MVS predicts that orthorhombic SrCuSe2 in Cmcm, no. 63 (biaxial ε_∥ = +2.4%, (001) plane) has a density of states within about 0.2 eV of the Fermi level of 0.142 states/eV per atom.